With HSE06 ΔSCF on r²SCAN+rVV10 geometries, we obtain for an N atom (in C6H19N3OTa; bonded to 2 C and Ta; N-C 1.46 Å, N-Ta 1.98 Å; one of 2 alike) of the adsorbed product of the step O-Ta(NMe2)4* + H2O → O-Ta(NMe2)3(OH)* + HNMe2 (earlier: Ta(NMe2)5 binds at O-H and loses NMe2 as HNMe2) on (101)-oriented α-cristobalite SiO2 with a single-silanol surface concentration of 4.9 × 10¹⁴ cm⁻² (coverage 0.61 × 10¹⁴ cm⁻²) (remark: not checked against measurements; the product may have lower forms) a core-level N 1s binding-energy shift (relative to N bonded to 2 C and Ta in gaseous Ta(NMe2)5, a mean over 5 such atoms) of 1.15 eV.
Calculations on an O atom (neighbours Ga at 1.99 Å (which has 5 O), Zn at 2.00 Å (6 O), Zn at 2.04 Å (4 O), Ga at 2.05 Å (5 O)) in gallium zinc oxide (amorphous, 1 Ga per 1 Zn) (undefected host, quenched structure no. 4, broadening width 1 eV, energies corrected to reproduce the experimental peak in ZnO) with r²SCAN with half a core hole (remark: such values missed their lab check; a learned potential made the glass) yield an onset of the O K-edge absorption (where the cross-section reaches 0.25 Mb) of 532.03 eV, a centroid of the O K-edge absorption (over 528 to 548 eV) of 539.28 eV, a peak energy of the O K-edge absorption (1st of 2 peaks) of 533.9 eV and a peak energy of the O K-edge absorption (2nd of 2 peaks) of 540.6 eV.
Calculations on the reaction SiH2I2* → SiH2I* + I* on Ni-terminated δ-Ni2Si(100) (axes b < a < c) precovered with 5.7 Cl per nm² (1.05 nm² cell) with harmonic transition-state theory on RPBE//rev-vdW-DF2 (remark: an adsorbed state may be short-lived; it may split as it lands) yield a log10 of the forward rate constant in s⁻¹ (200 °C) of 7.6, a log10 of the forward rate constant in s⁻¹ (300 °C) of 8.4 and a log10 of the forward rate constant in s⁻¹ (400 °C) of 9.0.
With r2SCAN, we obtain for Rh diffusing by the vacancy mechanism in nickel silicide NiSi in #62 (substitutional on the Ni site, paired with a Ni vacancy, b < a < c setting) (remark: not checked against measurements) a solute-vacancy binding energy (positive if they attract) of 0.06 eV.
Calculations on a defect pair of an O-on-N substitution and a B-on-Si substitution in β-Si3N4 (N sublattice position coordinated by 3 Si atoms, mean separation 1.73 Å, total spin magnetization 0 μB (charge state 0), 1 μB (charge state -1)) with HISS + one-dimensional multiphonon theory with HSE06 coupling (remark: one charge is never the lowest (negative U); such values missed their lab check badly, and real capture can be far faster) yield a direct multiphonon capture cross-section at 300 K (electron capture at charge 0) of 5.2e-16 cm².
With harmonic transition-state theory on rev-vdW-DF2, we obtain for the reaction Hf(N(CH3)2)3Cp(NH)* + H* → Hf(N(CH3)2)2Cp(NH)* + HN(CH3)2* on Hf/N-terminated HfN(100) (remark: this method missed its lab check on barriers; a much lower path may exist; only an estimate, as no saddle converged) a log10 of the forward rate constant in s⁻¹ (200 °C, per site at unit coverages) of -6.4, a log10 of the forward rate constant in s⁻¹ (300 °C, per site at unit coverages) of -3.1, a log10 of the forward rate constant in s⁻¹ (400 °C, per site at unit coverages) of -0.7 and a log10 of the backward rate constant in s⁻¹ (300 °C, per site at unit coverages) of -1.3.
With transition-state theory on r²SCAN+rVV10, we obtain for the reaction Si-O + H2 → Si-H + H-O of one molecule with one Si-O bond in glassy Al2SiO5 (attack at Si with 4 O nearest neighbors, breaking a typical 1.64 Å bond to O, which has 1 Si and 2 Al neighbors and bond angles of 128° and 132° with that bond) (remark: not checked against measurements; a learned potential made the glass; other bonds change too; the search is unsure in glasses with a metal; no tunnelling or back reaction) a log10 of the rate constant in s⁻¹ (once the molecule is beside the bond, 400 °C) of -8.1, a log10 of the rate per bond in s⁻¹ (in equilibrium with the gas at 1 bar, 400 °C) of -15.0, a log10 of the rate constant in s⁻¹ (once the molecule is beside the bond, 900 °C) of 0.3 and a log10 of the rate per bond in s⁻¹ (in equilibrium with the gas at 1 bar, 900 °C) of -5.9.
Calculations on an O atom (bonded to 2 In and 1 Ga; 3.06 Å from the defect) at an O vacancy holding one H (charge -1; as H on metal; the missing O was bonded to 2 In, 1 Ga and 1 Zn; nearest metals Ga at 2.1 Å, In at 2.1 Å, Zn at 2.5 Å, In at 2.5 Å and In at 3.6 Å) in amorphous In-Ga-Zn oxide (In:Ga:Zn = 3:2:1) with r2SCAN (remark: such values missed their lab check; a learned potential made the glass; metals trap two of the electrons, and in HSE06 such forms are almost never as stable as charge +1; includes a lasting rearrangement of the glass) yield a quadrupole coupling C_Q of ¹⁷O of 5.28 MHz and a field-gradient asymmetry η of 0.23.